rev-vdW-DF2 gives the transition state for P diffusion into Pd(111) (P coverage 1.7 atoms/nm², between the most stable surface site and the most stable subsurface site up to 2.15 Å deep) a P local-mode frequency, lower of two normal to the migration path, host frozen of 239 cm^-1 and a larger of the two phosphorus normal-mode frequencies transverse to the reaction path with the host immobilized of 464 cm^-1.
rev-vdW-DF2 gives the saddle point for P migration into the Si-terminated (110) surface of Mo3Si (P coverage 1.5 atoms/nm², between the most stable surface site and the most stable subsurface site up to 2.15 Å deep) (remark: the saddle leads to a state with a displaced host atom) a P local-mode frequency, lower of two normal to the migration path, host frozen of 253 cm^-1 and a larger of the two phosphorus normal-mode frequencies transverse to the reaction path with the host immobilized of 404 cm^-1.